Calculated properties

crystal & symmetry & system & method & remark & result \\
\hline
Co5MnO12 & C2/m & - & r2SCAN & - & net spin moment 0.44 μB per atom \\
TaWCN & Pmm2 & (001) biaxial strain, ε = -1% & MACE-MPA-0 (machine-learned potential) & - & E(ε) − E(0) 4.358 meV per atom; mean in-plane normal stress in the tension-positive convention -6.662 GPa \\
Mg5ZnO6 & C2/m & (010) biaxial strain, ε = -0.75% & PBE & doubtful & m_h* (harmonic average over directions) 2.622 m₀ \\
ordered Hf0.5Zr0.5N & P4/mmm & -1.5% strain along [110], no Poisson relaxation & BLYP & - & density of states within about 0.2 eV of the Fermi energy 0.329 states/eV per atom; mean Fermi velocity ⟨v_F⟩ 9.631 10⁵ m/s; E(ε) − E(0) 4.418 meV per atom; applied uniaxial stress (σ > 0 for tension) -7.787 GPa \\
L11 NiCu & - & - & vdW-DF-cx & - & mean Fermi velocity ⟨v_F⟩ 3.517 10⁵ m/s \\
ordered HfS0.5Se1.5 & P3m1 & - & r2SCAN+rVV10 & - & m_h* (harmonic average over directions) 0.271 m₀ \\
Li3MoI6 & Fm-3m & at 15 GPa & rSCAN & - & density of states within about 0.2 eV of the Fermi energy 0.535 states/eV per atom \\
CuSn8Sb & C222 & - & PBE & - & V/N 28.0 Å^3/atom \\